DFT results

1. Au₂NiLa in #63: r2SCAN meta-GGA G-modulus 36 GPa, Young's modulus 97 GPa